Task: estimate the r2SCAN result for EuMg3SiN4 [I41/a, tetragonal].
Answer: ab-plane effective electron mass 0.98 m₀ and conduction-band effective mass along c 0.43 m₀

Task: estimate the r2SCAN result for LuHSe [P-6m2].
Answer: formation enthalpy -1.55 eV/atom

Task: estimate the r2SCAN result for Y2Zn2Al [P4/mbm, tetragonal] (remark: metallic, and in good metals electrons carry most of the heat).
Answer: Pugh ratio (K/G) 1.78, longitudinal speed of sound 4.81 km/s, transverse acoustic velocity 2.73 km/s, average acoustic velocity 3.03 km/s, Debye temperature (ΘD) 324 K and minimum lattice thermal conductivity 0.74 W/(m·K)

Q: What does r2SCAN+U shifted to the HSE06 gap give for Rb2FeF5 [Pnma, orthorhombic]?
A: The direct absorption onset at α = 1 μm⁻¹ is 5.24 eV, the calculated E_onset − Eg is 0.03 eV, the direct absorption onset at α = 10 μm⁻¹ is 6.09 eV, the 589 nm absorption coefficient due to k-conserving transitions is 0.00 per μm and the limiting efficiency of a 0.5-micrometre-thick solar cell based on the direct absorption spectrum is 0.0 %.

Task: estimate the r2SCAN+rVV10 shifted to the HSE06 gap result for C8H2CdCl2O4 [P21/c, monoclinic].
Answer: direct absorption onset at α = 1 μm⁻¹ 3.89 eV, calculated E_onset − Eg 0.04 eV, direct absorption onset at α = 10 μm⁻¹ 4.24 eV, 589 nm absorption coefficient due to k-conserving transitions 0.00 per μm and limiting efficiency of a 0.5-micrometre-thick solar cell based on the direct absorption spectrum 0.1 %

Q: What does r2SCAN+rVV10 give for La2CoZnSb [P4/mmm, tetragonal]?
A: The unscreened intraband plasma energy is 2.75 eV, the lowest unscreened intraband plasma energy over electric-field directions is 2.64 eV, the energy of the lowest-lying plasmon is 12.86 eV, the solar absorptance αs (opaque) is 50 %, the visible light transmittance of a 10 nm film is 28 % and the bandwidth of hyperbolic dispersion is 0.00 eV.

Task: estimate the r2SCAN result for SrFeGe3 [I4mm].
Answer: log-log slope of magnetic moment versus volume 1.41 and incompressibility K 69.2 GPa

Task: estimate the r2SCAN result for Sr4AuGa3 [Pmm2].
Answer: Sr 4d partial density of states at the Fermi level per eV per Sr atom 0.63, Au 5d partial density of states at the Fermi level per eV per Au atom 0.090, Ga 4s partial density of states at the Fermi level per eV per Ga atom 0.020 and Ga 4p partial density of states at the Fermi level per eV per Ga atom 0.98